[r2SCAN+rVV10] Ba2CdBi2 (space group Ibam, #72): theoretical band-gap energy = 0.30 eV
[r2SCAN meta-GGA] CaCu5-type YCu5 (space group P6/mmm, #191): crystallographic density D_x = 7.74 g cm⁻³, energy relative to competing phases = -34 meV per atom, cohesive energy E_c = 4.13 eV per atom, electronic density of states at the Fermi level N(E_F) = 0.47 per eV per atom
[r2SCAN+rVV10] AgI (silver iodide) (space group P63cm, #185): theoretical minimum direct band gap = 2.01 eV [measured: AgI (wurtzite, P63mc): band gap = 2.8 eV (300 K)]
[r2SCANh] K3Mg4Se4Br3 (space group Pmc21): enthalpy of formation = -1.69 eV per atom
[HSE06 hybrid DFT] chalcopyrite-type LiPN2: theoretical minimum direct band gap = 6.04 eV
[r2SCAN+U+rVV10] MnCl3 (manganese(III) chloride) (space group C2/c, #15): enthalpy of formation = -1.19 eV per atom
[r2SCAN+rVV10, harmonic] RhO(OH) (rhodium oxyhydroxide) (space group Pmn21, #31): minimum optical phonon frequency at q = 0 (r2SCAN, imaginary given as negative) = 207 cm⁻¹, highest Γ-point phonon frequency without LO-TO splitting (r2SCAN) = 1698 cm⁻¹, minimum r2SCAN phonon frequency at cell-doubling zone-boundary points (negative if imaginary) = 129 cm⁻¹, frequency of the leading phonon instability in r²SCAN (negative, 0 if no mode is unstable) = 0 cm⁻¹, highest r2SCAN phonon frequency = 1890 cm⁻¹, average phonon frequency (r2SCAN) = 696 cm⁻¹
[r2SCAN+rVV10] Cu2MgGeSe4 (space group I-4, #82): net magnetic moment μ = 0.00 μ_B/atom
[r2SCAN+U] NaCrO2(SO4) (space group P21/m): crystallographic density D_x = 3.27 g cm⁻³
[r2SCANh] Li5TlO4 (space group I-42m, #121): enthalpy of formation = -1.66 eV per atom
[r2SCAN meta-GGA] YCuAs2 (space group P21/m, #11): shear elastic modulus = 50.8 GPa, tensile modulus = 129 GPa
[constrained RPA (on r2SCAN's bands without spin)] MgTiSeCl3 (space group P3m1, #156), bands: r2scan: on-site Coulomb repulsion U in the frontier d bands from constrained RPA = 2.9 eV, constrained-RPA Hund's rule coupling in the frontier d manifold = 0.34 eV, U/W for the frontier d manifold in the constrained random-phase approximation = 2.08, ion-to-ion electron-transfer cost over the orbitals' spread due to hopping = 1.26